First-principles data

amorphous multicomponent oxide with In, Ga and Zn cations in a mole ratio of 2:1:2, In atom (neighbours O at 2.14, 2.14, 2.15, 2.16 and 2.18 Å; nearest metal Zn at 2.93 Å; 4.56 Å from the defect) at an O vacancy (charge +1; the missing O was bonded to 2 In and 1 Zn; nearest metals In at 2.0 Å, In at 2.1 Å, Zn at 2.3 Å, Zn at 2.9 Å and Ga at 3.6 Å) by LAK on r2SCAN geometries (remark: not checked against measurements; a learned potential made the glass; it may ionize in a larger cell; the isotropic part lacks core polarization; this form is never the stable one in HSE06) → isotropic ¹¹⁵In hyperfine coupling 92.0 MHz, principal ¹¹⁵In hyperfine value (smallest in size) 91.0 MHz, principal ¹¹⁵In hyperfine value (middle in size) 92.0 MHz, principal ¹¹⁵In hyperfine value (largest in size) 93.0 MHz
amorphous multicomponent oxide with In, Ga and Zn cations in a mole ratio of 1:2:1, In atom (neighbours O at 2.05, 2.07, 2.21 and 2.46 Å; nearest metal Ga at 3.00 Å; 3.46 Å from the defect) with the most spin in its sphere at an O vacancy holding one H (charge 0; as H on metal; the missing O was bonded to 1 In and 2 Ga; nearest metals Ga at 1.9 Å, Ga at 1.9 Å, Zn at 3.0 Å, Ga at 3.1 Å and Ga at 3.2 Å) by r²SCAN (remark: not checked against measurements; a learned potential made the glass; this method's Ga and In couplings were 30 to 70% too small in two measured radicals; the isotropic part lacks core polarization; this form is never the stable one in HSE06) → isotropic ¹¹⁵In hyperfine coupling 5231 MHz, principal ¹¹⁵In hyperfine value (smallest in size) 5147 MHz, principal ¹¹⁵In hyperfine value (middle in size) 5153 MHz, principal ¹¹⁵In hyperfine value (largest in size) 5394 MHz
InGaZnO4 (amorphous, low density, 4.75 g/cm³), In atom (neighbours O at 2.06, 2.07 and 2.07 Å; nearest metal Ga at 3.05 Å; 1.63 Å from the defect) with the most spin in its sphere at an O vacancy (charge +1; the missing O was bonded to 2 In and 1 Ga; nearest metals In at 1.6 Å, Ga at 1.9 Å, Zn at 2.5 Å, In at 2.8 Å and Ga at 3.0 Å) by r²SCAN (remark: not checked against measurements; a learned potential made the glass; this method's Ga and In couplings were 30 to 70% too small in two measured radicals; the isotropic part lacks core polarization; this form is never the stable one in HSE06) → isotropic ¹¹⁵In hyperfine coupling 1865 MHz, principal ¹¹⁵In hyperfine value (smallest in size) 1774 MHz, principal ¹¹⁵In hyperfine value (middle in size) 1783 MHz, principal ¹¹⁵In hyperfine value (largest in size) 2039 MHz
amorphous oxide of In and Zn in the atomic ratio 5:1, In atom (neighbours O at 2.14, 2.17, 2.30 and 2.33 Å; nearest metal Zn at 2.86 Å; 2.98 Å from the defect) with the most spin in its sphere at an O vacancy (charge +1; the missing O was bonded to 3 In; nearest metals In at 2.3 Å, In at 2.4 Å, In at 2.8 Å, In at 3.0 Å and In at 3.2 Å) by HSE06 on r2SCAN geometries (remark: not checked against measurements; a learned potential made the glass; it may ionize in a larger cell; this method's Ga and In couplings were 30 to 70% too small in two measured radicals; the isotropic part lacks core polarization; this form is never the stable one in HSE06) → isotropic ¹¹⁵In hyperfine coupling 4497 MHz, principal ¹¹⁵In hyperfine value (smallest in size) 4432 MHz, principal ¹¹⁵In hyperfine value (middle in size) 4433 MHz, principal ¹¹⁵In hyperfine value (largest in size) 4627 MHz
amorphous multicomponent oxide with In, Ga and Zn cations in a mole ratio of 3:1:2, In atom (neighbours O at 2.09, 2.17, 2.25 and 2.31 Å; H at 2.09 Å; nearest metal In at 2.94 Å; 1.97 Å from the defect) with the most spin in its sphere at an O vacancy holding one H (charge 0; as H on metal; the missing O was bonded to 3 In and 1 Ga; nearest metals In at 2.0 Å, Ga at 2.1 Å, In at 2.2 Å, In at 2.3 Å and Zn at 3.2 Å) by LAK on r2SCAN geometries (remark: not checked against measurements; a learned potential made the glass; it may ionize in a larger cell; the isotropic part lacks core polarization; this form is never the stable one in HSE06) → isotropic ¹¹⁵In hyperfine coupling 2300 MHz, principal ¹¹⁵In hyperfine value (smallest in size) 2233 MHz, principal ¹¹⁵In hyperfine value (middle in size) 2235 MHz, principal ¹¹⁵In hyperfine value (largest in size) 2432 MHz
amorphous oxide of In and Ga in the atomic ratio 1:1, In atom (neighbours O at 2.05, 2.08, 2.14, 2.15 and 2.44 Å; nearest metal In at 3.19 Å; 3.5 Å from the defect) at an O vacancy (charge +1; the missing O was bonded to 1 In and 2 Ga; nearest metals Ga at 1.7 Å, Ga at 2.0 Å, In at 2.3 Å, In at 3.5 Å and In at 3.5 Å) by LAK on r2SCAN geometries (remark: not checked against measurements; a learned potential made the glass; the isotropic part lacks core polarization; this form is never the stable one in HSE06) → isotropic ¹¹⁵In hyperfine coupling 55.1 MHz, principal ¹¹⁵In hyperfine value (smallest in size) 53.1 MHz, principal ¹¹⁵In hyperfine value (middle in size) 53.5 MHz, principal ¹¹⁵In hyperfine value (largest in size) 58.7 MHz
amorphous oxide of In and Zn in the atomic ratio 1:2, In atom (neighbours O at 2.07, 2.14, 2.17 and 2.33 Å; nearest metal Zn at 3.01 Å; 2.53 Å from the defect) at an O vacancy (charge +1; the missing O was bonded to 1 In and 3 Zn; nearest metals Zn at 1.9 Å, Zn at 2.5 Å, In at 2.5 Å, Zn at 2.7 Å and Zn at 3.0 Å) by r²SCAN (remark: not checked against measurements; a learned potential made the glass; this method's Ga and In couplings were 30 to 70% too small in two measured radicals; the isotropic part lacks core polarization; this form is never the stable one in HSE06) → isotropic ¹¹⁵In hyperfine coupling 1731 MHz, principal ¹¹⁵In hyperfine value (smallest in size) 1673 MHz, principal ¹¹⁵In hyperfine value (middle in size) 1675 MHz, principal ¹¹⁵In hyperfine value (largest in size) 1845 MHz
amorphous In-Ga oxide (In:Ga = 2:1), In atom (neighbours O at 2.06, 2.10, 2.13, 2.19 and 2.33 Å; nearest metal Ga at 3.03 Å; 4.63 Å from the defect) at an O vacancy (charge +1; the missing O was bonded to 1 In and 2 Ga; nearest metals Ga at 2.0 Å, In at 2.1 Å, Ga at 2.6 Å, Ga at 2.9 Å and In at 3.6 Å) by HSE06 on r2SCAN geometries (remark: not checked against measurements; a learned potential made the glass; the structure isn't a minimum in HSE06; it may ionize in a larger cell; this method's Ga and In couplings were 30 to 70% too small in two measured radicals; the isotropic part lacks core polarization; this form is never the stable one in HSE06) → isotropic ¹¹⁵In hyperfine coupling 177 MHz, principal ¹¹⁵In hyperfine value (smallest in size) 175 MHz, principal ¹¹⁵In hyperfine value (middle in size) 176 MHz, principal ¹¹⁵In hyperfine value (largest in size) 179 MHz